First-principles data

According to HSE06+D3, Pb2BeO3 in P321 has a calculated smallest direct gap of 4.03 eV, a ρ_calc of 7.17 g/cm³ and an energy relative to the most stable decomposition products of 127 meV atom⁻¹.
At the VASP (PBE+U) level, Ag(100)|ZnO|NiO|ZnO at +0.35% strain shows an electron work function of 3.76 eV, an ordering energy of 52.2 meV and an interface separation work (W_sep) of 0.340 J/m^2.